DFT results

* orthorhombic HfAu5 (No. 65): DFT-PBEsol frequency of the lowest Γ-point optical mode (negative values denote imaginary frequencies) 60.31 1/cm
* tetragonal Ti2TaFe (No. 123): PET-OMat-S (machine-learned potential) frequency of the lowest Γ-point optical mode (negative values denote imaginary frequencies) 137.1 1/cm
* orthorhombic Co3Pt3Ni2 (No. 71): PET-OMat-S (machine-learned potential) frequency of the lowest Γ-point optical mode (negative values denote imaginary frequencies) 89.38 1/cm
* orthorhombic MnCr2TeO8 (No. 65): DFT-PBEsol (remark: not the ground state) frequency of the lowest Γ-point optical mode (negative values denote imaginary frequencies) 92.00 1/cm
* WRhPt3Ni (Cmcm): DFT-PBEsol frequency of the lowest Γ-point optical mode (negative values denote imaginary frequencies) 59.79 1/cm
* monoclinic CsZnBr3 (No. 12): PET-MAD-S 1.6 (machine-learned potential) frequency of the lowest Γ-point optical mode (negative values denote imaginary frequencies) 21.84 1/cm
* tetragonal ZrMnPt2 (No. 119): DFT-PBEsol frequency of the lowest Γ-point optical mode (negative values denote imaginary frequencies) 114.9 1/cm
* orthorhombic Mg5In6Ga (No. 71): DFT-PBEsol frequency of the lowest Γ-point optical mode (negative values denote imaginary frequencies) 51.01 1/cm
* monoclinic ordered Ti2In0.5Ga0.5 (No. 12): SevenNet-0 (machine-learned potential) (remark: doubtful: it relaxed to a cell whose proportions differ from the given one's by over 8%) frequency of the lowest Γ-point optical mode (negative values denote imaginary frequencies) 34.28 1/cm
* RuRhCoAl (P3m1): PET-OMat-S (machine-learned potential) frequency of the lowest Γ-point optical mode (negative values denote imaginary frequencies) 94.58 1/cm
* rhombohedral ordered InTe0.5Se0.5 (No. 166): PET-MAD-S 1.6 (machine-learned potential) frequency of the lowest Γ-point optical mode (negative values denote imaginary frequencies) 40.99 1/cm
* monoclinic MgPb4S4Se (No. 12): MACE-MPA-0 (machine-learned potential) frequency of the lowest Γ-point optical mode (negative values denote imaginary frequencies) 35.36 1/cm
* tetragonal BaRh2GeP (No. 107): DFT-PBEsol frequency of the lowest Γ-point optical mode (negative values denote imaginary frequencies) 82.60 1/cm
* rhombohedral LaPtPdIn (No. 160): DFT-PBEsol frequency of the lowest Γ-point optical mode (negative values denote imaginary frequencies) 72.57 1/cm
* cubic Fr2NaInF6 (No. 225): DFT-PBEsol frequency of the lowest Γ-point optical mode (negative values denote imaginary frequencies) 56.45 1/cm
* tetragonal Mg2ScZn (No. 139): MACE-MPA-0 (machine-learned potential) frequency of the lowest Γ-point optical mode (negative values denote imaginary frequencies) 78.66 1/cm
* Pb4AsI5 (C2/m): BLYP frequency of the lowest Γ-point optical mode (negative values denote imaginary frequencies) -37.09 1/cm
* orthorhombic TaNb2W2Mo (No. 38): DFT-PBEsol frequency of the lowest Γ-point optical mode (negative values denote imaginary frequencies) 117.0 1/cm
* trigonal SrSbAsO6 (No. 149): DFT-PBEsol frequency of the lowest Γ-point optical mode (negative values denote imaginary frequencies) 125.1 1/cm
* tetragonal HfPd2Au (No. 123): DFT-PBEsol frequency of the lowest Γ-point optical mode (negative values denote imaginary frequencies) 93.24 1/cm
* tetragonal Ti5In2Sb (No. 139): DFT-PBEsol frequency of the lowest Γ-point optical mode (negative values denote imaginary frequencies) 101.7 1/cm
* orthorhombic LaZrCu (No. 63): DFT-PBEsol frequency of the lowest Γ-point optical mode (negative values denote imaginary frequencies) 41.26 1/cm
* trigonal Ir7Rh2 (No. 162): DFT-PBEsol frequency of the lowest Γ-point optical mode (negative values denote imaginary frequencies) 101.6 1/cm
* tetragonal Sr4ZnIn (No. 123): DFT-PBEsol frequency of the lowest Γ-point optical mode (negative values denote imaginary frequencies) 35.26 1/cm